Calculated properties

1. Ru3O3F8 (space group C2/c): r2SCAN largest atom-resolved magnetic moment 1.26 Bohr magnetons, μ0M 0.00 T
2. AcO (actinium oxide) (space group P-3m1): r²SCAN+rVV10 density ρ 9.07 g/cm3, energy relative to competing phases 74 meV/atom, cohesive energy 6.32 eV/atom
3. ilmenite-type zinc metasilicate: HSE06 formation enthalpy -2.3 eV/atom; vs experiment: ZnSiO3 (phase not stated): formation enthalpy = -294.6 kcal/mol (298 K)
4. tricalcium silicate (space group P4/ncc): r2SCAN net magnetization 0.0 μ_B/atom
5. TiNi6Si (titanium nickel silicide) (space group Fm-3m): r2SCAN mean atomic volume 11 Å³ per atom
6. Li4Ni9O11 (lithium nickel oxide) (space group R-3m): r²SCAN+U+rVV10 formation enthalpy -1.4 eV/atom
7. Nb4Rh17Te4 (niobium rhodium telluride) (space group Amm2): r2SCAN density ρ 10.16 g/cm3, energy relative to competing phases 23 meV/atom, cohesive energy 5.60 eV/atom, N(EF) 0.53 per eV per atom
8. Sc2CSb (space group R-3m): r2SCAN net magnetization 0.0 μ_B/atom
9. Zr8O15H2 (space group Pmm2): DD-r²SCANH with spin-orbit coupling difference between the lowest direct and fundamental band gaps (E_dir − Eg) in DD-r2SCANH 0.02 eV
10. Rb3MgRh3Sn3O14 (space group P1): r2SCAN formation enthalpy -1.6 eV/atom
11. Ta11CrGe24 (tantalum chromium germanide) (space group C222): r2SCAN formation enthalpy -0.2 eV/atom
12. SnTa2O6 (space group C2/c): r2SCAN B0 125 GPa
13. intermetallic La2Au3Sn5 (space group Cmc21): r2SCAN G 23 GPa, E 62 GPa
14. HfRu3C (hafnium ruthenium carbide) (space group Pm-3m): r2SCAN G 175 GPa, E 436 GPa
15. LiRh2O4 (lithium rhodium oxide) (space group P21/c): r2SCAN B0 152 GPa
16. CuS4O13 (space group P21/c): r²SCAN+U+rVV10 (remark: the magnetic order is undecided) net magnetization 0.1 μ_B/atom